Calculated properties

L12 TaRh3, -1.2% uniaxial strain along [001] by WC → DOS near E_F (about ±0.2 eV) 0.528 states/eV per atom, mean Fermi velocity ⟨v_F⟩ 5.320 10⁵ m/s
LiNbCu4 in No. 216 by PBEsol+SOC → DOS near E_F (about ±0.2 eV) 0.684 states/eV per atom
TiTaCu2 in No. 10 by DFT (PBEsol) → DOS near E_F (about ±0.2 eV) 0.754 states/eV per atom, mean Fermi velocity ⟨v_F⟩ 3.979 10⁵ m/s, isotropic shear modulus μ (Hill approximation) 35.52 GPa, VRH-averaged elastic modulus E 98.82 GPa, ν_VRH 0.391, v_L (polycrystal) 4.394 km/s
In2SnPb in No. 119, +2% uniaxial strain along [010] by DFT (PBEsol) → DOS near E_F (about ±0.2 eV) 0.524 states/eV per atom
NbGa in No. 63, -1% biaxial strain in the (010) plane by rSCAN (remark: doubtful: the average over energy may be far from the value at the Fermi level itself, and can even change the other way) → DOS near E_F (about ±0.2 eV) 0.243 states/eV per atom
AlP (aluminum phosphide) in No. 187 by BLYP → DOS near E_F (about ±0.2 eV) 0.315 states/eV per atom, mean Fermi velocity ⟨v_F⟩ 10.78 10⁵ m/s, E − E_ZB 701.6 meV per atom
La2Y2PSbBi2 in No. 10, +2.4% biaxial strain in the (100) plane by DFT (LDA) → DOS near E_F (about ±0.2 eV) 0.170 states/eV per atom, strain-induced change in total energy 9.622 meV per atom, average in-plane stress (tensile positive) 2.145 GPa
Nb2V3Fe in No. 166, +3% biaxial strain in the (0001) plane by DFT (PBEsol) → DOS near E_F (about ±0.2 eV) 0.897 states/eV per atom, strain-induced change in total energy 19.18 meV per atom, average in-plane stress (tensile positive) 6.923 GPa
CaRuSn in No. 129 by DFT (PBEsol) → DOS near E_F (about ±0.2 eV) 0.407 states/eV per atom, isotropic shear modulus μ (Hill approximation) 30.23 GPa, VRH-averaged elastic modulus E 77.56 GPa, elastic stiffness constant C11 116.9 GPa, elastic stiffness constant C12 42.32 GPa, elastic stiffness constant C13 34.11 GPa
YTi2Rh3 in No. 123 by MS-B86bl (remark: doubtful) → DOS near E_F (about ±0.2 eV) 0.618 states/eV per atom
Mo6GeSi2 in P-62m by hybrid DFT (HSE06) → DOS near E_F (about ±0.2 eV) 0.390 states/eV per atom
W (tungsten) in No. 191 by AM05+SOC → DOS near E_F (about ±0.2 eV) 1.202 states/eV per atom, mean Fermi velocity ⟨v_F⟩ 3.210 10⁵ m/s
Li3Zn in No. 139, on the lattice of Pd3Zn by DFT (PBEsol) → DOS near E_F (about ±0.2 eV) 0.363 states/eV per atom, mean Fermi velocity ⟨v_F⟩ 8.562 10⁵ m/s
A15 Cr3Ge, -2% biaxial strain in the (001) plane by DFT (r2SCAN) → DOS near E_F (about ±0.2 eV) 0.708 states/eV per atom, strain-induced change in total energy 16.68 meV per atom, average in-plane stress (tensile positive) -11.81 GPa
W4Pt in No. 166 by v2-sregTM → DOS near E_F (about ±0.2 eV) 0.956 states/eV per atom
Cu2Al3 in No. 164 by DFT (r2SCAN) → DOS near E_F (about ±0.2 eV) 0.215 states/eV per atom
Mo2Zn in No. 164, on the lattice of Mo2Al by DFT (PBEsol) → DOS near E_F (about ±0.2 eV) 0.372 states/eV per atom, mean Fermi velocity ⟨v_F⟩ 5.928 10⁵ m/s, isotropically averaged Drude plasma energy 5.095 eV, ħω_p,ab 5.352 eV, ⟨ρλ⟩ (orientational average) 12.76 10⁻¹⁶ Ω m², ab-plane ρ × λ 11.62 10⁻¹⁶ Ω m²
RuSi2Al6 in No. 189 by hybrid DFT (HSE06) → DOS near E_F (about ±0.2 eV) 0.235 states/eV per atom
CaScP in No. 129 by DFT (r2SCAN) → DOS near E_F (about ±0.2 eV) 0.677 states/eV per atom, isotropically averaged Drude plasma energy 1.695 eV, ħω_p,ab 1.707 eV, Drude plasma frequency for light polarized along c 1.670 eV, ⟨ρλ⟩ (orientational average) 37.04 10⁻¹⁶ Ω m², ab-plane ρ × λ 33.65 10⁻¹⁶ Ω m²
Ca2AuB in R3m, on the lattice of Ca2IrB by DFT (PBEsol) → DOS near E_F (about ±0.2 eV) 0.735 states/eV per atom, isotropically averaged Drude plasma energy 5.221 eV, ħω_p,ab 6.291 eV, Drude plasma frequency for light polarized along c 1.619 eV, ⟨ρλ⟩ (orientational average) 10.85 10⁻¹⁶ Ω m², ab-plane ρ × λ 7.595 10⁻¹⁶ Ω m²
LiMoOsGa in No. 216 by DFT (r2SCAN) → DOS near E_F (about ±0.2 eV) 0.102 states/eV per atom
V2IrC in No. 160, +1% uniaxial strain along [11-20] by hybrid DFT (HSE06) → DOS near E_F (about ±0.2 eV) 0.246 states/eV per atom, mean Fermi velocity ⟨v_F⟩ 5.002 10⁵ m/s, strain-induced change in total energy 1.641 meV per atom, applied uniaxial stress (σ > 0 for tension) 4.654 GPa
Zr3Nb3C4 in No. 5 by DFT (r2SCAN) → DOS near E_F (about ±0.2 eV) 0.607 states/eV per atom
Mg2ScAg in No. 216 by WC → DOS near E_F (about ±0.2 eV) 0.626 states/eV per atom, mean Fermi velocity ⟨v_F⟩ 4.018 10⁵ m/s